| Compound | Symmetry | Case | Method | Remark | Effective mass of electrons [m_e] |
|---|---|---|---|---|---|
| BaGe3O4 | P-62c | - | GGA-PBEsol | - | 0.50 |
| KYS2 | R-3m | on the lattice of KLaS2 | GGA-PBEsol | - | 0.68 |
| PbWO4 | I41/amd | - | vdW-DF2 | - | 0.95 |
| chalcopyrite copper aluminum ditelluride | - | +3% equibiaxial strain in (001), other strain components zero | r2SCAN meta-GGA | - | 0.12 |
| AuInS2 | P42/m | +1% equibiaxial strain in (001), other strain components zero | LAK | - | 1.21 |
| tetragonal strontium hafnate | - | -1.5% [110] uniaxial strain | SCAN+rVV10 | - | 0.62 |
| PbCdSe2 | P3m1 | - | DFT-LDA | - | 0.32 |
| BaSr2Mg3O6 | C2 | shear strain of +4.5% between the [100] and [010] directions | EV93 | - | 0.44 |
| C5FeO5 | C2/c | at 1.5 gigapascals | r²SCAN+D3(BJ) | - | 3.56 |
| IrSbS | P21/c | - | GGA-PBEsol | - | 0.62 |
| ordered Ca3Mo0.5W0.5O6 | R-3 | - | LAK | doubtful | 4.33 |
| C6H3I2NSe3 | P-1 | - | TASK | doubtful | 1.84 |
| PbZn4S3Se2 | I-4m2 | - | GGA-PBEsol | - | 0.60 |
| C2N2Te3 | Pnma | (100) biaxial strain, ε = +1.2% | rev-vdW-DF2 | - | 0.61 |
| ordered Zn0.75Hg0.25S0.75Te0.125Se0.125 | Imm2 | - | AM05 | - | 0.11 |
| SrLa2SnO6 | R-3 | - | SG4 | - | 0.49 |
| MnC18N5H16O4 | P-1 | - | mBEEF | - | 2.91 |
| La4PtO8 | Cmmm | at 3 gigapascals | GGA-PBEsol | - | 0.57 |
| RuAgF6 | P-31c | - | GGA-PBEsol | - | 2.97 |
| C7H9NO2S | P1 | at 2 gigapascals | HSE06+D3 | - | 1.79 |
| Rb2ZnF2I2 | I4/mmm | - | OFR2 | - | 0.42 |
| C6H2F4O2 | P21/c | at 1 gigapascals | rVV10 | - | 0.60 |
| LiLa2FeO6 | R-3 | - | GGA-PBEsol | not the ground state | 1.09 |
| HfTi2SnS8 | P3m1 | at 3 gigapascals | SCAN+rVV10 | - | 0.95 |